Task: estimate the r2SCAN+rVV10 result for the reaction MoO2Cl2 → MoO2Cl* + Cl* (dissociative adsorption) on bare AlN(10-10) (0.93 nm² cell) (remark: this method missed its lab check on barriers; a lower path may exist; no saddle was found).
Answer: activation barrier (from the start of the path) 0.00 eV

Q: What does ωB97X-D3(BJ) give for gaseous MgS⁻ (doublet, anion of: magnesium monosulfide)?
A: The Mg-S distance is 2.197 Å.

Q: What does DFT-PBEsol give for the band of the symmetric N-H stretch of hydrogen-bonded NH2 bonded to Si (one mode per cell) at the reacting site after the step N-H* + Hf(MeCp)2Me(OMe) → N-Hf(MeCp)2(OMe)* + CH4 on NH2/NH-terminated β-Si3N4(0001) (6.0 NH2 nm⁻², 6.0 NH nm⁻²) (simulation cell of 1.5 nm²) (remark: such values missed their lab check in r2SCAN+rVV10; the product may have lower forms)?
A: The harmonic wavenumber is 3308 cm-1.

Q: What does B2GP-PLYP-D3(BJ)//ωB97X-D3(BJ) give for the gas-phase ion-pair formation e⁻ + Ga(allyl)Me2 → GaMe2⁺ + allyl⁻ + e⁻ (remark: not checked against measurements)?
A: The thermochemical threshold energy at 0 K is 8.00 eV.

Task: estimate the DFT-r2SCAN result for a Ga atom (bonded to 4 O at 1.81 to 1.89 Å) in non-crystalline Ga-Zn oxide of metal composition Ga:Zn = 5:1 (quenched, defect-free, sample ID 1) (remark: such values missed their lab check; a learned potential made the glass).
Answer: quadrupole coupling C_Q of ⁷¹Ga 22.8 MHz and field-gradient asymmetry η 0.65

Q: What does r2SCAN+rVV10 give for single Ru atom on freestanding monolayer 1H-MoS2 with a V_Mo defect (at its adsorption site) (remark: this method missed its lab check)?
A: The distance from the sheet's mid-plane is 2.35 Å.

Q: What does ωB97M-V/C-PCM//B3LYP-D4 give for Si(CH3)3–OH + HF2⁻(aq) (Si–O cleavage, low-k SiCOH cluster model) (1 M etchant, +3 explicit H2O, direct reaction, no adduct formed) (remark: this method missed its lab check)?
A: The Gibbs energy barrier at 25 °C (largest rise from the reactants or any minimum reached first) is 94.8 kJ/mol and the log10 of the Eyring rate per bond in s⁻¹ (25 °C, 1 mol/L of etchant) is -3.8.

Task: estimate the DLPNO-CCSD(T)/CBS//B3LYP-D4 plus ωB97M-V/SMD solvation result for Si-Cl cleavage by HF2⁻(aq) in SiH3-Cl (1 M etchant, 3 more waters treated explicitly, associative channel) (remark: this method missed its lab check; no saddle was found, so a constrained structure stands in for it).
Answer: Gibbs energy of the first transition state relative to the separated reactants (Si-F forms, 25 °C) 26.3 kJ/mol and Gibbs energy of the second transition state relative to the separated reactants (Si-Cl breaks, 25 °C) -7.5 kJ/mol

Q: What does CCSD(T)//ωB97X-D3(BJ) give for electron-impact ion-pair formation from gas-phase ZnClI giving ZnCl⁺ and I⁻ (remark: not checked against measurements)?
A: The thermochemical threshold energy at 0 K is 9.22 eV.

Q: What does rev-vdW-DF2//r2SCAN+rVV10 give for SiH(NMe2)3 adsorbed on bare amorphous InGaZnO4 (coverage 0.86 per nm², reacted: split into SiC6H18N3 (on O and Zn) and H (on Ga), 1 Si-H bond opened) (remark: not checked against measurements; one small patch, and a learned potential made the glass; other products may be lower)?
A: The reactive adsorption energy from the gas (negative if exothermic) is -2.70 eV.

Task: estimate the ωB97M-V//ωB97X-D3(BJ) result for the gas-phase dissociation MoMe3⁺ → MoMe2⁺ + CH3 (remark: not checked against measurements).
Answer: dissociation energy at 0 K 2.39 eV

Task: estimate the r2SCAN+rVV10 result for the reaction O-H* + SiPh(OMe)3 → O-Si(OMe)3* + C6H6 (first ligand exchange) on amorphous SiO2 surface with an OH density of 4.1 nm⁻² (surface supercell of 1.45 nm²) (remark: one patch of a glass that a learned potential made).
Answer: length of the new Si-O bond in the product 1.61 Å

Task: estimate the PBEsol ΔSCF on r2SCAN+rVV10 geometries result for a Cl atom (bonded to 2 Al of the surface) of reacted HfCl4 (split into Cl3Hf (on F and O) and Cl (on Al)) on a-Al2O3 (7.2 F/nm²) (at a coverage of 0.90/nm²) (remark: its lab check passed, but had no case like this; one small patch, and a learned potential made the glass; the surface is metastable, as it has a lower form; other products may be lower).
Answer: core-level Cl 2p3/2 binding energy (from the vacuum level of the adsorbate-free surface, calibrated to one measured line) 205.74 eV

Q: What does DLPNO-CCSD(T)/CBS//B3LYP-D4 plus ωB97M-V/SMD solvation give for the aqueous reaction HF + SiCl(OH)3 → HCl + SiF(OH)3 (undissociated molecules at 1 mol/L in pure water, no explicit solvent) (remark: checked against only a few measurements; the continuum hydrates HF too weakly)?
A: The Gibbs energy of reaction at 25 °C is -45.4 kJ/mol.

Task: estimate the HSE06-D3(BJ)//r2SCAN+rVV10 result for the reaction H* + H* → H2(g) (recombinative desorption) at neighbouring atoms of two dimers in one row (Ge-H and Ge-H) on otherwise clean Ge(001)-2x1 strained in plane by −3.0% (surface supercell of 2.41 nm²) (remark: not checked against measurements; a state with two lone dangling bonds may have a lower, spin-polarized form).
Answer: reaction energy (to the separated products) 0.72 eV and reaction energy (to the adsorbed products, before desorption) 0.96 eV

Q: What does HSE06 on r2SCAN geometries give for an O atom (bonded to 4 In; 2.36 Å from the defect) at an O vacancy (charge +2; the missing O was bonded to 4 In; nearest metals In at 2.4 Å, Ga at 2.4 Å, In at 2.6 Å, In at 2.7 Å and In at 2.7 Å) in amorphous InGaZnO_x (In/Ga/Zn molar ratio 3/1/1) (remark: such values missed their lab check; a learned potential made the glass; the structure isn't a minimum in HSE06)?
A: The quadrupole coupling C_Q of ¹⁷O is -3.65 MHz.

Q: What does HSE06 on r2SCAN geometries give for a Zn atom (bonded to 4 O at 1.88 to 2.07 Å) in amorphous InGaZnO_x (In/Ga/Zn molar ratio 1/1/4) (quenched, defect-free, sample ID 2) (remark: such values missed their lab check; a learned potential made the glass)?
A: The quadrupole coupling C_Q of ⁶⁷Zn is 21.7 MHz.

Task: estimate the r2SCAN-D4//ωB97X-D3(BJ) result for the gas-phase reaction Ru(C2H5)Cp(CO)2 + Si(NH2)4 → Ru(NHSi(NH2)3)Cp(CO)2 + C2H6 (second reactant: a molecular model of an amino group; surface modeled: silicon nitride) (remark: not checked against measurements; another of the model's groups binds in the highest saddle, which may lie too low).
Answer: activation enthalpy at 298 K (from separated reactants, singlet path) 143.7 kJ/mol

Task: estimate the scalar-relativistic PBE0 result for an isolated Tc⁰–Hg⁰ atom pair (lowest state found, impact parameter b = 0, vs. E_cm) (remark: not checked against measurements).
Answer: distance of closest approach (at 1000 eV) 0.740 Å and distance of closest approach (at 3000 eV) 0.542 Å

Task: estimate the HSE06 at r2SCAN's lattice result for a nearest-neighbor v_Si–N_C pair in 4H-silicon carbide (space group P63mc) (polytype: 4H, charge: -2, symmetry: C1 (almost Cs)).
Answer: mean distance from N to 3 Si neighbours (for the defect's N) 1.763 Å

Task: estimate the LAK ΔSCF on r2SCAN geometries result for an In atom (with a share of the trapped electrons; neighbours O at 2.08, 2.15, 2.16, 2.23 and 2.30 Å; nearest metal In at 2.72 Å; 5.31 Å from the defect) at interstitial H (charge -1; as a hydroxyl; nearest metals Ga at 2.4 Å, In at 2.5 Å, In at 2.8 Å, Ga at 2.9 Å and Ga at 3.0 Å) in non-crystalline In-Ga oxide of metal composition In:Ga = 1:2 (remark: not checked against measurements; a learned potential made the glass; it may ionize in a larger cell; metals trap two of the electrons, and in HSE06 such forms are almost never as stable as charge +1; without the cell's charged background, about 0.2 eV higher per unit of positive charge).
Answer: core-level In 3d binding-energy shift (relative to its element's mean in the defect-free film) -0.99 eV

Q: What does r2SCAN+rVV10 give for the perovskite compound SrTiO3 ((001) film clamped to the lattice of SrIrO3, space group Ima2) (remark: not checked against measurements)?
A: The strain energy relative to the stress-free cell is 7.4 meV per formula unit, the mean in-plane stress (positive if tensile) is 2.2 GPa and the imposed biaxial strain (positive if tensile) is 0.94 %.

Q: What does B3LYP-D4/C-PCM give for the intermediate minimum on the reaction profile for Si–O scission by HF2⁻ in the water-solvated SiO2 model cluster Si(OH)3-OSiH3 (3 further explicit waters, etchant at 1 mol/L, associative path; at this point: adduct)?
A: The Si-O distance (bond to the leaving group) is 1.715 Å, the Si-F distance (new bond) is 1.761 Å and the angle between the new bond and the bond to the leaving group is 178 degrees.

Task: estimate the rev-vdW-DF2 result for RhCl(CO)2 on Rh(111) with 23.8 preadsorbed B atoms per nm² (A = 1.01 nm²) (remark: the surface itself rearranges; an adsorbed state may be short-lived; it may split as it lands; the layer has a lower arrangement that the search missed).
Answer: shortest bond from adsorbate Rh to surface B 2.13 Å, shortest bond from adsorbate Rh to surface Rh 2.65 Å, shortest bond from adsorbate C to surface Rh 1.98 Å, shortest bond from adsorbate Cl to surface B 1.81 Å, longest Rh-C bond length within the adsorbate 2.16 Å and C-O bond length within the adsorbate 1.17 Å

Q: What does r2SCAN-D4//ωB97X-D3(BJ) give for the gas-phase dissociation Ge2 → Ge + Ge (parent molecule: digermanium) (remark: not checked against measurements; an atom's spin-orbit lowering may be too small)?
A: The bond dissociation energy at 0 K is 2.96 eV.

Q: What does HSE06 on r2SCAN geometries give for an In atom (bonded to 5 O; to 6 O without the defect; 2.50 Å from the defect) at interstitial H (charge -1; as H on metal; nearest metals In at 1.8 Å, In at 2.3 Å, In at 2.5 Å, In at 2.5 Å and In at 3.2 Å) in amorphous In2O3 (remark: such values missed their lab check, which had only other elements; a learned potential made the glass; usually not the lowest form at this charge)?
A: The quadrupole coupling C_Q of ¹¹⁵In is -202 MHz.

Q: What does a collision-limit estimate on PBE0-D3(BJ) with Lindemann falloff give for the gas-phase reaction AlClF2 → AlF2 + Cl (remark: not checked against measurements)?
A: The log10 of an upper bound on the rate constant in s⁻¹ (300 °C, in 100 Pa of N2) is -29.3.

Q: What does DFT-r2SCAN give for a nearest-neighbor v_O–v_O pair in α-quartz germanium dioxide (space group P3121) (ground-state structure at each charge state q) (remark: not checked against measurements)?
A: The relaxation volume (charge 0) is -16.1 Å³, the slope of the formation energy with tensile biaxial strain in the (001) plane (charge 0) is 40 meV/%, the slope of the formation energy with tensile strain under uniaxial stress along [100] (charge 0, minimum over orientations) is 0 meV/% and the slope of the formation energy with tensile strain under uniaxial stress along [100] (charge 0, maximum over orientations) is 21 meV/%.

Task: estimate the B2GP-PLYP-D3(BJ)//ωB97X-D3(BJ) result for gaseous RuCl2(OH)⁻ (quintet, anion of: dichloro(hydroxo)ruthenium) (remark: the singlet is spin-contaminated, so the true gap may differ much).
Answer: electronic energy of the singlet relative to the quintet 0.67 eV

Q: What does B2GP-PLYP-D3(BJ)//ωB97X-D3(BJ) give for the dissociation of gaseous MoBr2(CO)4 into MoBr2(CO)3 and CO (remark: not checked against measurements; a ground state's spin is unsure)?
A: The bond dissociation energy at 0 K is 0.97 eV.

Task: estimate the transition-state theory on r2SCAN+rVV10 result for the reaction O-H* + HfCp(NMe2)3 → O-Hf(NMe2)3* + CpH (HfCp(NMe2)3 = (cyclopentadienyl)tris(dimethylamido)hafnium) on amorphous HfO2 surface with an OH density of 6.7 nm⁻² (A = 1.19 nm², P = 10 Pa) (remark: this method missed its lab check on sticking probabilities; a higher saddle may lie on the way; crowded by its periodic images; includes a rearrangement of the surface; one patch of a glass that a learned potential made; other bonds change too; with estimated vibrations).
Answer: log10 of the prefactor of the reaction from the adsorbed state in s⁻¹ (250 °C) 12.5 and log10 of the rate constant of the reaction from the adsorbed state in s⁻¹ (250 °C) 2.0

Task: estimate the DFT (LDA) result for rutile TiO2 with 1 Zn for Ti and 1 O vacancy in 8 formula units (lowest arrangement found, stress-free, space group Cm, the ideal rutile cell's axes a ≤ b) (remark: not checked against measurements).
Answer: lattice constant a 4.571 Å, lattice constant b 4.571 Å, lattice constant c 2.944 Å, volume per formula unit 30.74 Å³ and largest deviation of a cell angle from 90° 1.8 degrees